Hf₂Ga [I4/mcm, #140] by AM05 -> density of states within about 0.4 eV of the Fermi level 0.925 states/eV per atom
rock salt CsCl(110) slab [Fm3̄m, #225], 4.9 Å film by PET-OMat-S (machine-learned potential) -> surface energy 0.15 J/m2
Al2PAs [R3m], (11-20) surface, 13.8 Å film by PET-OMat-S (machine-learned potential) -> surface energy 0.76 J/m2
SnSSe [P3m1, #156], freestanding sheet, 4 layers by PBE+D3 -> ionization energy 6.29 eV
ScFeCl₆, freestanding sheet by r²SCAN -> mean in-plane Young's modulus of the sheet 22.19 N/m, largest spin moment on one atom 4.002 μB
InGaAl₂O₆ [R3, #146], Sn atom occupying an Al lattice site (Sn_Al) (site 2 of 2), 1 in 8 by r²SCAN+rVV10 -> theoretical widest gap near the Fermi level 3.234 eV, theoretical gap between filled and empty levels 0.000 eV
SnPtSe4 [C2/m] by PBE+D3(BJ) -> lattice constant a 12.70 Å, lattice constant b 3.810 Å, lattice constant c 6.576 Å, density 7.646 g/cm³, mean distance to the nearest neighbour 2.564 Å, β of the conventional cell 120.7 °
W₃S₄Se₂ [Cm, #8] by PBE+D3(BJ) -> theoretical smallest direct gap 1.222 eV
Zr₄CuHg [P4/mmm, #123] by PBE (remark: without LO-TO splitting) -> highest zone-center phonon frequency 194 cm-1
HfMoCN [P3, #143], neutral Mo-on-Hf antisite defect (Mo_Hf) (3-fold site), 36-atom cell by PBEsol -> mean outward shift of the defect site's first shell of neighbours -0.102 Å, largest shift of a host atom 0.106 Å
Ca3Sr [Pm-3m], neutral C interstitial, 32-atom cell, Sr-rich by PBEsol -> formation energy 0.58 eV
HfTa₂NbC₄ [C2/m, #12] by PBEsol -> lowest optical phonon at the zone centre (negative if imaginary) 116.5 cm⁻¹
cubic Sr₂NiWO₆ [Fm3̄m, #225] by PBE -> formation energy -2.38 eV/atom
HfZrS₄ [P2/m, #10], freestanding sheet, 1 layer by GLLB-SC -> hole mass (harmonic mean over directions) 0.305 m_e
Al₂Ga₂SbAs₃ [Cmm2, #35] by GFN1-xTB (tight binding) -> shear modulus (Hill average) 21.92 GPa, Young's modulus (Hill average) 58.65 GPa, highest zone-centre vibration of the computed cell 333.9 cm⁻¹, energy of mixing from Al4SbAs3 and Ga4SbAs3 in the P-43m structure -29.34 meV/atom, Poisson's ratio (Hill average) 0.338, Vickers hardness (empirical estimate) 3.310 GPa
NbO(110) slab [Pm3̄m, #221], 7.9 Å film by PBEsol -> work function 3.40 eV
β-Nb2N [P-31m], (10-10) surface, 9.1 Å film by r²SCAN (remark: doubtful: it includes the strain energy of another functional's geometry) -> surface energy 2.84 J/m2
Ca₂MgCdSi₄O₁₂ [C2, #5] by LDA -> density 3.875 g/cm³, mean distance to the nearest neighbour 1.726 Å, lattice constant a 9.825 Å, lattice constant b 8.975 Å, lattice constant c 5.240 Å, β of the conventional cell 104.8 °
LaLuO₃(112̄0) slab [P3m1, #156], 7.5 Å film by PBEsol -> electron affinity 1.34 eV
Sr₂TiNbO₆ [I4/m, #87] by PBEsol -> lattice constant a 5.574 Å, lattice constant c 7.944 Å
W₂MoSi₆(001) slab [C222, #21], 19.9 Å film by PBEsol (remark: doubtful: it includes the strain energy of another functional's geometry) -> surface energy 2.23 J/m2
ZrHfTi₂O₈ [C222, #21] by PBE (remark: doubtful) -> mean electron effective mass 0.81 m_e
CoNiB [Fmmm, #69] by SevenNet-0 (machine-learned potential) -> volume 8.7 Å³/atom
ThPd [Pnma], Ag substituting for Pd, 1 in 16 by r²SCAN -> lattice constant a 7.295 Å, lattice constant b 4.582 Å, lattice constant c 5.876 Å, mean distance from the doped site to its 9 nearest neighbours 3.093 Å, change in volume per atom 0.519 %